DFT results

* KBa (Pm-3m, #221): LDA (VWN) (remark: doubtful: it includes the strain energy of another functional's geometry) mixing energy relative to K and Ba in the Im-3m structure 169.3 meV per atom